First-principles data

PBEsol run on Ti4MgCaO8 (#38) (remark: doubtful: it includes the strain energy of another functional's geometry) finished: energy relative to the composition-weighted average of CaTi2O4 and MgTi2O4 in their Cmcm forms = 10.24 meV/atom